B2GP-PLYP-D3(BJ)//ωB97X-D3(BJ) gives the gas-phase dissociative electron attachment e⁻ + W(CO)5(py) → W(CO)4(py)⁻ + CO (py: pyridine) (remark: not checked against measurements) a 0 K thermochemical threshold energy of 0.40 eV.